Simulation summary

| Compound | Case | Functional | Remark | O K-edge XAS centroid (528–548 eV, 1 eV broadening, calibrated to the measured ZnO peak), averaged over the 3 sites bonded to 1 In and 2 Zn [eV] | O K-edge XAS centroid (528–548 eV, 1 eV broadening, calibrated to the measured ZnO peak), averaged over the 3 sites bonded to 1 In and 3 Zn [eV] |
|---|---|---|---|---|---|
| amorphous InGaZnO4 (cooled at 270 K/ps) | random O atom, defect-free | LAK with a full core hole on r²SCAN geometries | such values missed their lab check; a learned potential made the glass | 538.45 | 538.48 |